| formula | symmetry | method | remark | ω_max(Γ) [cm-1] |
|---|---|---|---|---|
| Lu3AgO6 | P-1 | SevenNet-l3i5 (machine-learned potential) | without LO-TO splitting | 608 |
| Sc2AlN3 | #139 | GAM | without LO-TO splitting | 686 |